Calculated properties

- SiH2Cl2(ads) on NiSi(111) (Ni/Si-terminated, precovered with Cp at 1.9 × 10¹⁴ cm⁻²), cell cross-section 1.54 nm^2: rev-vdW-DF2 (remark: an adsorbed state may be short-lived) Cl-Si bond length within the adsorbate 2.06 Å, Si-H bond length within the adsorbate 1.48 Å
- SiCl4 adsorbed on Si-terminated tetragonal MoSi2(112) precovered with 3.2 CH per nm², cell cross-section 1.24 nm^2: rev-vdW-DF2 Cl-Si bond length within the adsorbate 2.04 Å
- SiBrCl3 adsorbed on Si-terminated tetragonal WSi2(112): rev-vdW-DF2 Cl-Si bond length within the adsorbate 2.04 Å, Si-Br bond length within the adsorbate 2.21 Å